Computed values

| Compound | Symmetry | System | Method | Remark | Surface energy [J/m2] |
|---|---|---|---|---|---|
| CaCuGe | P-6m2 | (10-11) surface | r2SCAN | - | 0.7 |
| C15 CaPd2 | - | (110) surface | r2SCAN | - | 1.3 |
| Sc2N | #166 | (0001) surface | r²SCAN+rVV10 | - | 1.6 |
| SrCaSn | #62 | (112) surface | r2SCAN | - | 0.7 |
| D019 YAl3 | - | (30-31) surface | r2SCAN | - | 1.3 |
| Cs6HgO2 | #162 | (11-21) surface | r²SCAN+rVV10 | - | 0.2 |
| LaNb2Ge2 | I4/mmm | (103) surface | r2SCAN | - | 1.5 |
| Ta3Pd2 | #166 | (0001) surface | r²SCAN+rVV10 | - | 2.2 |
| Ag3Se4Cl | #160 | (11-20) surface | r2SCAN | - | 0.3 |
| Ca2Zn2Si3 | #63 | (041) surface | r2SCAN | - | 0.8 |
| HfIn | P4/mmm | (110) surface | r2SCAN | - | 1.4 |
| TiMo3 | #71 | (112) surface | r2SCAN | - | 2.8 |
| NaNb3O6 | #71 | (100) surface | r2SCAN | - | 0.8 |
| TaSb3O7 | #1 | (100) surface | r²SCAN+rVV10 | - | 0.5 |
| Nb8Mo | #69 | (001) surface | r²SCAN+rVV10 | - | 2.5 |
| Ag3AsSe4 | #31 | (120) surface | r²SCAN+rVV10 | perhaps lowered by a distortion | 0.3 |
| ordered ZnSnSb0.5As1.5 | #5 | (010) surface | r²SCAN+rVV10 | - | 0.8 |
| TiTa3B4 | #8 | (110) surface | r2SCAN | - | 3.4 |
| Al17O21N3 | P1 | (010) surface | r2SCAN | - | 1.7 |
| Ta2NbB2 | P4/mbm | (301) surface | r2SCAN | - | 3.4 |
| NbI4 | #36 | (001) surface | r²SCAN+rVV10 | - | 0.1 |
| GeTe | Pnma | (011) surface | r²SCAN+D4 | - | 0.3 |
| Ti2V2C3 | #12 | (101) surface | r2SCAN | - | 2.3 |
| Nb5InC2 | #71 | (011) surface | r2SCAN | - | 2.0 |
| Rb2KInF6 | #225 | (110) surface | r2SCAN | perhaps lowered by a distortion | 0.3 |
| Dy2Fe14Al3 | #166 | (12-32) surface | r2SCAN | - | 1.9 |
| Ag4(SeO4)Te | #198 | (211) surface | r2SCAN | - | 0.4 |
| Sb3Te | #63 | (021) surface | r²SCAN+rVV10 | - | 0.3 |
| MoP2 | #36 | (010) surface | r²SCAN+rVV10 | - | 1.7 |
| V5Ge3C | P63/mcm | (10-11) surface | r2SCAN | - | 2.0 |
| Ni4SnSb12 | Im-3 | (211) surface, no spin | r2SCAN | - | 0.5 |
| Cu2ScTe3 | C2/m | (20-1) surface | r²SCAN+rVV10 | - | 0.3 |